Calculated properties

Cd6ZnS7 [R3m]; r²SCAN; average volume per atom 25 Å^3/atom